Computed values

We ran DFT-PBEsol on a neutral O interstitial defect (O_i) in HfS2 in Fd-3m (S-rich limit, 24-atom supercell) and found that its energy of formation is -1.03 eV.

When the (110) surface of LaAgCu in C2/m (7.7 Å thick) is calculated with HSEsol, the calculated E_gap is 0.00 eV.

We ran SOGGA on a (110) film of HfPtPb (t ≈ 11 Å, outermost Pb atoms replaced with Sn) and found that its D(E) averaged from about 0.2 eV below to about 0.2 eV above EF is 0.544 states/eV per atom.

We ran PET-OMat-S (machine-learned potential) on a neutral Pb vacancy (V_Pb) (next to 3 S, 2 Se and 1 Te) in Pb8S5SeTe2 in P2/m (32 atoms per supercell, pure elements as reference) and found that its energy of formation is 1.68 eV.

We ran PET-OMat-S (machine-learned potential) on Li on the Mg site (Li_Mg) in Mg4LaZn8 in C2/m (on 1 of 8 sublattice sites) and found that its substitutional energy is -0.17 eV.

We ran DFT-PBEsol on Hf on the Mo site (Hf_Mo) (8-fold site) in V4Mo3Co in P4/mmm (on 1 of 12 sublattice sites) (remark: doubtful) and found that its net spin magnetization integrated over the cell is 3.551 μB.

We ran SevenNet-l3i5 (machine-learned potential) on RuCoNiCu2Al5 in Amm2 and found that its polycrystalline transverse sound velocity is 2.504 km/s and its θD from the mean sound velocity is 361.1 K.

When a sheet of CoFCl in P21/m (2 layers) is calculated with DFT (LDA), the maximum site-projected spin moment is 2.498 μB.

We ran DFT-PBEsol on BaRhCu2 in R-3m and found that its C13 is 19.25 GPa, its C33 is 109.3 GPa, its C44 is 8.88 GPa and its ν_VRH is 0.343.

When the (100) surface of YPt5Al2 in I4/mmm (4.1 Å thick) is calculated with DFT-HSE06, the calculated E_gap is 0.00 eV.

We ran DFT-r2SCAN on Sb substituting for Cd (next to 4 Te) in Cd4STe3 in Pmm2 (1 in 16) (remark: doubtful: the moment doesn't fit the electron count, so bands are partly filled on this k-mesh) and found that its net spin magnetization integrated over the cell is 0.750 μB and its maximum site-projected spin moment is 0.282 μB.

When W on the vanadium site (W_V) in AlB2-type VB2 in P6/mmm (on 1 of 8 sublattice sites) is calculated with DFT-r2SCAN, the D(E) averaged from about 0.4 eV below to about 0.4 eV above EF is 0.370 states/eV per atom.

We ran WC on W on the Nb site (W_Nb) in NbCo4Ni in F-43m (on 1 of 4 sublattice sites) (remark: doubtful: it includes the strain energy of another functional's geometry) and found that its substitutional energy is 0.92 eV.

We ran DFT-r2SCAN on HfNbMn2 in P4/mmm and found that its formation energy is -0.01 eV/atom.

When the (11-20) surface of Mo2O3 in R-3c (9.3 Å thick) is calculated with DFT-PBEsol, the D(E) averaged from about 0.2 eV below to about 0.2 eV above EF is 0.274 states/eV per atom.

We ran SCAN+rVV10 on the (100) surface of CoPS in Pmn2_1 (13.4 Å thick) (remark: doubtful: it includes the strain energy of another functional's geometry) and found that its surface formation energy is 1.95 J/m^2.

We ran DFT-PBEsol on the (001) surface of Ni2GaP in P21/c (7.8 Å film) and found that its surface formation energy is 1.97 J/m^2.

When the (11-20) surface of Pd2CuIn in P3m1 (4.4 Å thick) is calculated with DFT-PBEsol, the workfunction is 4.50 eV.

We ran DFT-r2SCAN on Sc4AlN3 in P6_3/mmc and found that its unit-cell edge length a is 3.194 Å and its lattice parameter c is 24.89 Å.

We ran DFT-PBEsol on N on the O site (N_O) (site 1 of 4) in Ba4Ru3O10 in Cmce (on 1 of 20 sublattice sites) (remark: doubtful) and found that its substitutional energy is 1.99 eV.

We ran DFT-HSE06 on the (110) surface of MnAl in Pm-3m (14.4 Å thick) and found that its calculated E_gap is 0.00 eV.

When Ca on the Mg site (Ca_Mg) in MgZr4Cu in P4/mmm (on 1 of 4 sublattice sites) is calculated with DFT-PBEsol, the D(E) averaged from about 0.4 eV below to about 0.4 eV above EF is 0.890 states/eV per atom.

When a neutral Sc vacancy (V_Sc) in ScPd5In2 in I4/mmm (supercell of 32 atoms) is calculated with DFT-r2SCAN, the mean outward relaxation of the nearest neighbours around the defect is -0.011 Å and the maximum displacement of a host atom from its unrelaxed position is 0.059 Å.

We ran DFT-r2SCAN on a (10-11) film of Ta6Mo (~8 Å thick ({653} of the parent cubic lattice)) and found that its workfunction is 3.88 eV.

We ran DFT-r2SCAN on the (100) surface of In3N2P in Imm2 (5.6 Å thick) and found that its surface formation energy is 1.07 J/m^2.

We ran SevenNet-0 (machine-learned potential) on CsAgPbF6 in P312 and found that its Voigt–Reuss–Hill shear modulus is 5.51 GPa, its isotropic Young's modulus in the Voigt–Reuss–Hill (VRH) scheme is 14.83 GPa, its C11 is 29.18 GPa, its C12 is 19.76 GPa, its C13 is 9.86 GPa and its C33 is 17.37 GPa.

When a neutral Mg vacancy (V_Mg) in MgCoF5 in C2/c (supercell of 28 atoms) is calculated with DFT-HSE06 (remark: not the ground state), the calculated widest band gap in the vicinity of the Fermi level is 1.852 eV, the calculated energy of the lowest unoccupied state relative to the highest occupied state is 0.000 eV, the net spin magnetization integrated over the cell is 16 μB and the maximum site-projected spin moment is 3.431 μB.

We ran DFT-r2SCAN on Mn substituting for Mo in MoPt3 in P4/mmm (1 in 9) and found that its substitutional energy is -0.32 eV.

When SiAsS in P-1 is calculated with MACE-MPA-0+D3(BJ) (machine-learned potential), the Voigt–Reuss–Hill shear modulus is 10.60 GPa, the isotropic Young's modulus in the Voigt–Reuss–Hill (VRH) scheme is 26.83 GPa and the ν_VRH is 0.266.

We ran AM05 on Mg substituting for Zn (next to 12 Zn) in PdZn7 in Fm-3m (1 in 28) and found that its D(E) averaged from about 0.4 eV below to about 0.4 eV above EF is 0.248 states/eV per atom.

When a neutral N vacancy (V_N) (next to 1 Al and 3 Ga) in Ga5AlN4P2 in P3 (supercell of 36 atoms) is calculated with DFT-r2SCAN, the mean outward relaxation of the nearest neighbours around the defect is -0.003 Å and the maximum displacement of a host atom from its unrelaxed position is 0.447 Å.

When FeCo4Ni in P3m1 is calculated with DFT-PBEsol, the bulk elastic modulus is 217 GPa.